Simulation summary

We ran HSE06 on ordered K$_{0.25}$Na$_{0.75}$CN (Fmm2, No. 42) and found that its computed band gap E$_{g}$ is 6.81 eV.
When TiMo$_{5}$Sb$_{2}$ (P$\bar{4}$m2, No. 115) is calculated with PBEsol, the computed band gap E$_{g}$ is 0.00 eV.